1. Cu2ZnSnSeSTe2 (space group Cm): r²SCAN lowest zone-center optical phonon frequency (negative if imaginary) 55.10 cm-1